{"compound": "amorphous SiO₂ with an amorphous Al₂O₃ overlayer", "system": "O atom (bonded to 1 Si at 1.60 Å and 1 Al at 1.73 Å with an angle of 109°; 4.7 Å from the defect's centre; 0.5 Å into the amorphous Al2O3 from the interface) at an O vacancy (charge 0; 1.7 Å into the amorphous SiO2 from the interface) in a stack", "method": "PBEsol ΔSCF on HSE06 geometries", "remark": "atoms' shifts narrowly missed their lab check; one small model of the interface", "core-level O 1s binding-energy shift (relative to the mean line inside the amorphous Al2O3 without the defect) [eV]": -0.52, "initial-state part of the O 1s shift (relative to the mean line inside the amorphous Al2O3 without the defect) [eV]": -0.82, "final-state (screening) part of the O 1s shift (relative to the mean line inside the amorphous Al2O3 without the defect) [eV]": 0.30}
{"compound": "HN(CH3)2 adsorbed on Si-terminated ZrSi2(021) (axes c < a < b)", "method": "detailed balance with unit sticking on rev-vdW-DF2", "remark": "this method missed its lab check on binding energies", "log10 of the desorption rate constant in s⁻¹ (200 °C)": 6.7, "log10 of the desorption rate constant in s⁻¹ (300 °C)": 8.5, "log10 of the desorption rate constant in s⁻¹ (400 °C)": 9.7}
{"compound": "IGZO (InGaZnO₄)", "space_group": "P2/m, No. 10", "system": "N_{O}, Ga and Zn ordered in rows, charge 0, Cs symmetry", "method": "PBEsol at r2SCAN's lattice", "mean distance from N to 2 Ga neighbours (for the defect's N) [Å]": 1.914}
{"compound": "gallium(III) nitride (GaN)", "space_group": "P6₃mc, No. 186", "system": "wurtzite structure, under a constant hydrostatic tension of 2 GPa, in tension along [0001], other stresses relaxed, stress and strain counted from the hydrostatic state", "method": "DFT (r2SCAN)", "transverse strain (along [2-1-10], at 1% tensile strain) [%]": -0.2, "transverse strain (along [2-1-10], at 2.5% tensile strain) [%]": -0.4, "transverse strain (along [2-1-10], at 5% tensile strain) [%]": -0.7, "transverse strain (along [2-1-10], at 7.5% tensile strain) [%]": -1.0, "transverse strain (along [2-1-10], at 10% tensile strain) [%]": -1.1, "transverse strain (along [2-1-10], at 12.5% tensile strain) [%]": -1.2}
{"compound": "(allyl)(cyclopentadienyl)palladium adsorbed on α-cristobalite SiO2(101) with 4.9 single silanols per nm²", "system": "coverage 0.61 per nm², intact", "method": "r2SCAN+rVV10", "remark": "this method missed its lab check", "adsorption energy (negative if bound) [eV]": -0.81}
{"compound": "MgAl2O4 spinel", "space_group": "Fd-3m", "system": "Fe on Mg's site, with the pure elements as reservoirs", "method": "hybrid DFT (HSE06)", "remark": "a hybrid suits this metal reservoir poorly; not checked against measurements", "formation energy with Fermi level in mid gap [eV]": 2.60, "most stable charge with Fermi level in mid gap [e]": 0.00, "formation energy with Fermi level at valence band top (charge +1) [eV]": -0.80, "formation energy with Fermi level at valence band top (charge 0) [eV]": 2.60, "formation energy with Fermi level at valence band top (charge -1) [eV]": 9.49}
{"compound": "the reaction HCO* → CH* + O* on Ru(10-11)", "method": "r2SCAN+rVV10//rev-vdW-DF2", "remark": "not checked against measurements", "reaction energy (each species adsorbed separately) [eV]": -1.44}
{"compound": "amorphous indium gallium zinc oxide with an atomic ratio of In:Ga:Zn = 4:1:1", "system": "O atom (bonded to 2 In, 1 Ga and 1 Zn; 3.34 Å from the defect) at interstitial H (charge -1; as a hydroxyl; nearest metals Zn at 2.3 Å, In at 2.5 Å, In at 2.6 Å, In at 2.6 Å and In at 2.8 Å)", "method": "LAK on r2SCAN geometries", "remark": "such values missed their lab check; a learned potential made the glass; it may ionize in a larger cell; metals trap two of the electrons, and in HSE06 such forms are almost never as stable as charge +1", "quadrupole coupling C_Q of ¹⁷O [MHz]": -2.07}
{"compound": "amorphous indium gallium zinc oxide with an atomic ratio of In:Ga:Zn = 10:1:1", "system": "O atom (bonded to 3 In; to 3 In and 1 Zn without the defect; 4.00 Å from the defect) at interstitial H (charge +1; as a hydroxyl; nearest metals Ga at 2.4 Å, In at 2.6 Å, In at 2.9 Å, In at 3.1 Å and In at 3.3 Å)", "method": "DFT (r2SCAN)", "remark": "such values missed their lab check; a learned potential made the glass; includes a lasting rearrangement of the glass", "quadrupole coupling C_Q of ¹⁷O [MHz]": 3.23, "field-gradient asymmetry η": 0.07}
{"compound": "H-terminated Si(110) (one H per top Si atom) with 3.2 HCl per nm² adsorbed", "system": "removal of one surface atom as SiCl2(g), 1.25 nm² cell", "method": "r2SCAN+rVV10", "remark": "not checked against measurements; a rebuilt layer, which a real surface needn't reach; an upper bound", "removal energy (at the easiest site found, with any ligands taken from the surface) [eV]": 1.87}
{"compound": "bixbyite In2O3", "space_group": "Ia-3", "system": "vacancy of In, on the In site with 6 O neighbours at a mean 2.18 Å, net spin 1 μB at charge -2 and 0 μB at charge -3, in a metastable form at charge -2", "method": "HSE06 + one-dimensional multiphonon theory", "remark": "one charge is never the lowest (negative U); the carrier changes its orbital on the way; depends on where the coupling is taken; such values missed their lab check badly, and real capture can be far faster", "direct multiphonon capture cross-section at 300 K (electron capture at charge -2) [cm²]": 1.7e-18, "direct multiphonon capture cross-section at 150 K (electron capture at charge -2) [cm²]": 2e-19, "direct multiphonon capture cross-section at 450 K (electron capture at charge -2) [cm²]": 4.4e-18, "direct multiphonon capture coefficient at 300 K (electron capture at charge -2) [cm³/s]": 4.2e-11, "activation energy of the capture cross-section near 300 K (electron capture at charge -2) [eV]": 0.07}
{"compound": "clean Mo(110) surface", "system": "reaction [S]* + Mo(CO)6 → [S]Mo(CO)5* + CO at a full inhibitor layer of hexanethiol (bound by HexSH → C6H13* + S* + ½ H2; 2.6 per nm²), 1.54 nm² cell", "method": "optB88-vdW//r2SCAN+rVV10", "remark": "not checked against measurements; an unconfirmed saddle", "transition-state energy (relative to the separated reactants) [eV]": 0.18, "activation barrier (from the adsorbed state) [eV]": 1.01}
{"compound": "amorphous In-Ga-Zn oxide (In:Ga:Zn = 1:2:1)", "system": "Ga atom (bonded to 4 O; 3.53 Å from the defect) at an O vacancy (charge +2; the missing O was bonded to 2 Ga and 1 Zn; nearest metals Zn at 2.2 Å, Ga at 2.3 Å, Ga at 2.6 Å, Zn at 3.3 Å and Zn at 3.5 Å)", "method": "HSE06 on r2SCAN geometries", "remark": "such values missed their lab check; a learned potential made the glass", "quadrupole coupling C_Q of ⁷¹Ga [MHz]": -20.2}
{"compound": "gaseous RuBr4⁺", "system": "doublet, cation of: ruthenium tetrabromide", "method": "r2SCAN-D4//ωB97X-D3(BJ)", "electronic energy of the quartet relative to the doublet [eV]": 0.18}
{"compound": "polar orthorhombic Hf₀.₅Zr₀.₅O₂ whose cation sites are 3.12% La and 3.12% Gd, with 1.56% of the O sites vacant to compensate", "system": "stress-free, one quasi-random Hf15Zr15LaGdO63 cell", "method": "DFT (r2SCAN)", "remark": "not checked against measurements", "mean optical permittivity": 4.83}
{"compound": "the aqueous equilibrium [Ga(H2O)6]³⁺ + SO3²⁻ ⇌ [Ga(SO3)(H2O)5]⁺ + H2O", "system": "ligand, in any protonation state: sulfite", "method": "LC-ωPBE-D3(BJ)/SMD//B3LYP-D4 with no outer waters", "remark": "the same calculation in ωB97M-V/SMD missed its lab check; the method's mean absolute error on like measurements is 8.8 log units", "log10 of the binding constant at 25 °C": 27.1}
{"compound": "atomic O adsorbed on fluorinated rutile SnO2(110), with 4.7 terminal F and 4.7 bridging F per nm²", "system": "coverage 0.78 per nm²", "method": "ωB97M-V//r2SCAN+rVV10", "remark": "not checked against measurements; depends on the slab's thickness", "adsorption energy (negative if bound) [eV]": -0.55, "adsorption energy (against half a free O2 molecule) [eV]": 2.13}
{"compound": "reaction Al(CH3CH(CH2)CH3)2(acac)* → Al(CH3CH(CH2)CH3)2* + acac* on Al-terminated θ-CuAl2(001)", "system": "acac: acetylacetonate", "method": "rev-vdW-DF2", "remark": "this method puts whole depositions too far uphill; the surface itself rearranges", "reaction energy (each species adsorbed separately) [eV]": 0.34}
{"compound": "free-standing (001) slab of nonpolar orthorhombic (Pbcn) ZrO₂ with 8 cation layers", "system": "indexed on a 5.0 × 5.6 × 5.2 Å cell, bare", "method": "r2SCAN on r2SCAN+rVV10 geometries", "remark": "not checked against measurements; the Pbcn crystal isn't quite a minimum; the film left that phase as it relaxed, and what it became depends on the search", "excess energy per surface area (mean of both faces, relative to the crystal) [J/m²]": 1.483, "energy relative to the bulk monoclinic (P21/c) phase [meV per cation]": 452.6, "magnitude of the difference between its faces' vacuum levels [eV]": 0.00}
{"compound": "fluorinated monoclinic HfO₂(1̄11) surface at a F coverage of 18.3 nm⁻²", "system": "ligand transfer F* + SiCl4 → Cl* + SiFCl3, which hands Cl to a top Hf atom (originally bonded to 5 F and 3 O), 1.31 nm² cell", "method": "transition-state theory on r2SCAN+rVV10", "remark": "this method missed its lab check on barriers; the starting site has a lower form; the surface is metastable, as it has a lower form", "log10 of the rate of crossing the barrier in s⁻¹ (from the gas at 1 Torr, per free site, 150 °C)": -8.3, "log10 of the rate of crossing the barrier in s⁻¹ (from the gas at 1 Torr, per free site, 250 °C)": -6.7, "log10 of the rate of crossing the barrier in s⁻¹ (from the gas at 1 Torr, per free site, 350 °C)": -5.5, "log10 of the rate constant of crossing the barrier in s⁻¹ (from the adsorbed state, 150 °C)": -2.3, "log10 of the rate constant of crossing the barrier in s⁻¹ (from the adsorbed state, 250 °C)": 0.3, "log10 of the rate constant of crossing the barrier in s⁻¹ (from the adsorbed state, 350 °C)": 2.0}
{"compound": "Pt(111), with a quarter layer of O in fcc hollows (2×2)", "system": "reaction Ru(dmbd)(CO)3 → C9H9O3Ru* + H* (dissociative adsorption; dmbd = 2,3-dimethylbutadiene), 1.07 nm² cell", "method": "RPBE//r2SCAN+rVV10", "remark": "not checked against measurements", "adsorption energy before reaction (negative if bound) [eV]": 0.91}
{"compound": "a-Si₃N₄ surface bearing 4.3 NH₂ groups and 4.3 NH groups per nm²", "system": "reaction Mo(CO)6 → Mo(CO)5* + CO at a full inhibitor layer of benzotriazole (bound by benzotriazole + NH2* → C6H4N3* + NH3; 3.4 per nm²), 1.16 nm² cell", "method": "r2SCAN+rVV10", "remark": "not checked against measurements; a higher saddle may lie on the way; from a constrained structure, not a true saddle; its edge-sharing tetrahedra may be unusually reactive; one patch of a glass that a learned potential made; the constraint may raise the top; the slab has a lower form", "transition-state energy (relative to the separated reactants) [eV]": 2.63, "activation barrier (from the adsorbed state) [eV]": 3.27, "shift of the transition-state energy by the inhibitor (inhibited less uninhibited surface, each at its best site) [eV]": 2.09}
{"compound": "amorphous indium gallium zinc oxide with an atomic ratio of In:Ga:Zn = 2:1:2", "system": "O atom (neighbours Ga at 1.87 Å (which has 4 O), Zn at 2.07 Å (5 O), Zn at 2.10 Å (4 O), In at 2.36 Å (5 O); 3.22 Å from the defect) at an O vacancy holding two H (charge 0; as two H on metals; the missing O was bonded to 3 In and 1 Ga; nearest metals Ga at 1.9 Å, In at 2.3 Å, In at 2.6 Å, In at 2.6 Å and Ga at 3.3 Å)", "method": "DFT (r2SCAN)", "remark": "not checked against measurements; a learned potential made the glass; with the core hole its sign may differ", "initial-state O 1s binding-energy shift (relative to its element's mean in the defect-free film) [eV]": -0.01, "initial-state O 1s binding-energy shift (relative to the same atom without the defect) [eV]": 0.51}
{"compound": "gas-phase dissociation Rh(EtCp)(cod)⁺ → Rh(EtCp)⁺ + cod", "system": "cod: 1,5-cyclooctadiene", "method": "ωB97M-V//ωB97X-D3(BJ)", "remark": "not checked against measurements", "dissociation energy at 0 K [eV]": 3.39}
{"compound": "WZ AlN(0001) between (0001)-oriented ruthenium plates with no voltage across them", "system": "8 cation planes thick, hcp Ru strained to fit the film, abrupt single-domain model", "method": "LDA on r2SCAN+rVV10 geometries", "remark": "not checked against measurements; sensitive to the k-mesh", "out-of-plane electric field in the film (negative if it opposes the polarization) [MV/cm]": 1.0}
{"compound": "(OH + H)/Ge(100)-(2×1) with one pair on every dimer and all pairs oriented alike along the row", "system": "band of the O-H stretch of OH bonded to Ge (2 modes per cell) at the reacting site after the step O-H* + MoO2Cl2 → O-MoO2Cl* + HCl, 1.3 nm² cell", "method": "DFT (PBEsol)", "remark": "not checked against measurements; the product may have lower forms; rough, from few k-points", "infrared intensity (per cell, summed over both in-plane directions) [km/mol]": 22}
{"compound": "Si in place of one Ru atom 0.2 Å below the Ru/Si-terminated CsCl-type RuSi(110) surface", "method": "r2SCAN+rVV10 on rescaled rev-vdW-DF2 geometries", "remark": "the same calculation in rev-vdW-DF2 missed its lab check on pure metals", "substitution energy (Si taken from solid Si, Ru returned to solid Ru) [eV]": 1.96, "segregation energy (from the like site 4.2 Å deep, negative if this site is favored) [eV]": -1.88}
{"compound": "gas-phase dissociation HNEt2 → CH3CH2NHCH2 + CH3", "system": "parent molecule: diethylamine", "method": "PBE0-D3(BJ)//ωB97X-D3(BJ)", "remark": "not checked against measurements", "bond dissociation energy at 0 K [eV]": 3.35}
{"compound": "wet-chemical scission of the organosilicate low-k model compound Si(OSiH₃)₂(CH₃)–OSiH₃ at its Si–O bond by HF₂⁻ plus NH₄⁺ in aqueous medium", "system": "3 further explicit waters, etchant at 1 mol/L, its parts already together, associative path", "method": "ωB97M-V/SMD//B3LYP-D4", "remark": "this method missed its lab check", "Gibbs energy barrier at 25 °C (largest rise from the reactants or any minimum reached first) [kJ/mol]": 64.2, "log10 of the Eyring rate per bond in s⁻¹ (25 °C, 1 mol/L of preassociated etchant)": 1.5}
{"compound": "amorphous In-Zn mixed oxide with a molar In-to-Zn ratio of 1:3", "system": "In atom (bonded to 4 O; 3.05 Å from the defect) at interstitial H (charge -1; as H on metal; nearest metals Zn at 1.7 Å, Zn at 1.7 Å, Zn at 2.6 Å, In at 3.0 Å and Zn at 3.1 Å)", "method": "HSE06 on r2SCAN geometries", "remark": "such values missed their lab check, which had only other elements; a learned potential made the glass; usually not the lowest form at this charge; includes a lasting rearrangement of the glass", "quadrupole coupling C_Q of ¹¹⁵In [MHz]": 136}
{"compound": "aqueous-phase Si–H scission of SiHF₂-H by the HF₂⁻ ion", "system": "3 further explicit waters, etchant at 1 mol/L, associative path", "method": "ωB97M-V/C-PCM//B3LYP-D4", "remark": "this method missed its lab check; no saddle was found, so a constrained structure stands in for it; in ωB97M-V/SMD it lies below a neighboring minimum, so is no barrier from that side", "Gibbs energy of the first transition state relative to the separated reactants (Si-F forms, 25 °C) [kJ/mol]": 29.8}
{"compound": "anatase titania", "system": "Siᵢ, in the lowest form on its migration path", "method": "DFT (PBEsol)", "remark": "not checked against measurements", "relaxation volume (charge +4, Fermi level at the valence band top) [Å³]": 14.4, "relaxation volume (charge +4, Fermi level at the conduction band bottom) [Å³]": 9.6}